GGA-PBEsol gives a slab model of the (110) surface of Al (thickness of about 10 Å, with substitution of the outermost Al by Ni) a nearest-neighbor distance averaged over all atoms of 2.404 angstrom, a thickness between the outermost atoms of 7.244 angstrom and a distance from a substituted site to the nearest host atom in the film of 2.258 angstrom.
DFT-LDA predicts that a free-standing 2D crystal of HfSeTe in P3m1 (1 layer thick) has a DOS near EF (about ±0.2 eV) of 0.242 states/eV per atom.
GGA-PBE gives the (11-20) surface of Cd3SeTe2 in P3m1 (6.7 Å film) an EA of 3.55 eV.
GGA-PBEsol predicts that aragonite-type SrCO3(0 0 1) (film 8.4 angstroms in thickness) has a nearest-neighbor distance averaged over all atoms of 1.533 angstrom, a film thickness t from the outermost nuclear positions of 7.044 angstrom and a shortest interatomic distance of 1.282 angstrom.
MACE-MPA-0 (machine-learned potential) gives AlGa3In2N6 in Pm a cell volume per atom of 12.8 A^3/atom.
DFT-LDA predicts that a sheet of In6Te5S (remark: doubtful: it includes the strain energy of another functional's geometry) has a mixing energy relative to isostructural InTe and InS sheets of 7.731 meV/atom.
GGA-PBE gives wurtzite CdS(10-10) (film 14.5 angstroms in thickness) an EA of 4.60 eV. In experiments on CdS (P63mc), the electron affinity is 4.5 eV (approximate value).
GGA-PBE predicts that ordered Ge0.75Si0.25 in P-1 has a theoretical largest eigenvalue gap in the neighborhood of the Fermi level of 0.286 eV and a theoretical E_LUMO − E_HOMO of 0.286 eV.
GGA-PBE gives GaInO3(0001) in R-3 (film 4.8 angstroms in thickness) an EA of 4.10 eV.
DFT-LDA predicts that the (010) surface of SnGeSi4 in Imm2 (4.0 Å film, hydrogen-capped) (remark: doubtful: it includes the strain energy of another functional's geometry) has a surface formation energy with respect to the bulk and H2 molecules of 0.161 J/m^2.
GGA-PBE predicts that Bi substituting for Se in a sheet of TiSSe (1 in 12) (remark: doubtful) has a work function Φ of 5.04 eV.
SevenNet-l3i5 (machine-learned potential) predicts that NiPt5VHfSi8 in Pm has a S-wave velocity of the polycrystalline material of 1.942 km s⁻¹ and a Debye temperature from elastic constants of 264.5 K.
revPBE gives ZrSi2N4 in Pm a cell volume per atom of 12.6 A^3/atom.
DFT-LDA predicts that a free-standing 2D crystal of VHf2S3Te3 in Cm (1 layer thick) (remark: doubtful) has a work function Φ of 5.34 eV.
r2SCAN+D3(BJ) predicts that chalcopyrite SnBeP2(1 1 0) (film 5.7 angstroms in thickness) has a specific surface energy of 1.21 J/m^2.
GGA-PBE predicts that Ga substituting for Si (site 2 of 3) in SiO2 in C2 (1 in 8) has an a-axis length of 7.751 angstrom, a lattice constant b of 12.31 angstrom, a unit-cell parameter c of 5.015 angstrom, an average bond length at the dopant site (4 nearest neighbors) of 1.834 angstrom and a change in cell volume per atom of 3.228 %.
GGA-PBEsol predicts that a (010) film of TiMo (about 9 Å thick ({110} on the underlying cubic axes)) has a work function Φ of 4.72 eV.
r2SCAN+D3(BJ)-ATM gives hexagonal La2O3(0001) in P-3m1 (film 18.6 angstroms in thickness) an EA of 1.35 eV. As measured, La2O3 (P-3m1) has an electron affinity of 1.9 eV.
PET-MAD-S 1.6 (machine-learned potential) predicts that Nb substituting for W in WO3 in Im-3 (1 in 8) has a substitution energy E_sub of -0.02 eV.
r2SCAN meta-GGA gives ordered Ge0.375Si0.625 in Amm2 a K0 of 88 GPa.
DFT-LDA gives ordered Cs2.5Rb0.5AuGe4 in Pm an enthalpy of mixing ΔH_mix from the Pmmn end members Rb3AuGe4 and Cs3AuGe4 of 0.564 meV/atom.
GGA-PBEsol predicts that wurtzite-derived ZnSiN2(1 0 0) (film 7.9 angstroms in thickness) has a nearest-neighbor distance averaged over all atoms of 1.746 angstrom, a film thickness t from the outermost nuclear positions of 6.357 angstrom and a shortest interatomic distance of 1.646 angstrom.
GGA-PBEsol predicts that ordered RuTa0.5Nb0.5O4 in Immm has an average distance from Ta to its 6 nearest neighbors of 2.001 angstrom.
HSE03 gives the (10-10) surface of Cu2GaAlO4 in P-3m1 (12.6 Å film) a theoretical Eg (direct) of 2.717 eV.
PBE+D3 predicts that a B substitutional on Si (BSi) (site 2 of 3) in GeSi5C5Sn in R3 (1 of 10 replaced) (remark: doubtful: it includes the strain energy of another functional's geometry) has a substitution energy E_sub of 1.40 eV.
PET-OMat-S+D3(BJ) (machine-learned potential) predicts that ordered Mg0.375Zn0.625Se0.75Te0.25 in P1 has a heat of formation of -0.76 eV atom⁻¹.
MACE-MPA-0+D3(BJ) (machine-learned potential) predicts that a neutral S vacancy (site 3 of 6) in WMoS3Se in P3m1 (36-atom cell, from the pure elements) has an energy of formation of 3.47 eV.
GGA-PBEsol predicts that Al2NiPt(1 0 0) in I4/mmm (film 4.1 angstroms in thickness) has a DOS near EF (about ±0.2 eV) of 0.577 states/eV per atom.
GGA-PBEsol predicts that Mo2MnMgN4(11-20) in P-3m1 (film 4.3 angstroms in thickness) has a specific surface energy of 2.98 J/m^2.
PBE+D3(BJ) predicts that an I substitutional on Te (ITe) (site 2 of 2) in ordered In0.25Ga0.75Te0.5S0.5 in P3m1 (1 of 8 replaced) has an a-axis length of 3.923 angstrom, a unit-cell parameter c of 16.26 angstrom, an average bond length at the dopant site (3 nearest neighbors) of 2.795 angstrom and a change in cell volume per atom of -0.115 %.
r2SCAN meta-GGA gives dhcp Co in P6_3/mmc a DOS near EF (about ±0.2 eV) of 0.682 states/eV per atom, an average vF of 4.081 10⁵ m/s, a spin polarization around the Fermi energy of -63.84 % and a maximum local spin moment of 1.830 μ_B. Experimentally, Co (phase not stated) has an ordered moment of 1.71 μB (for Co, spin moment, 3d plus 4s, neutron diffraction).
TPSS predicts that ordered YSc0.5In0.5Al4N6 in Cm has a harmonic average of the effective mass of holes over crystal directions of 1.497 m0.